Computed values

Compound, Space group, Case, Functional, Remark, Result
In2Se2S, "I4_1md, tetragonal", point defect In_i, r²SCAN+rVV10, may include the filling of a band, binding energy of one added In atom -0.82 eV
In3Te2, R-3m, interstitial In, r²SCAN+rVV10, -, binding energy of one added In atom -0.93 eV; volume that one added In atom takes up 48.2 Å³; change of the cell's net moment with one In atom added 0.00 μB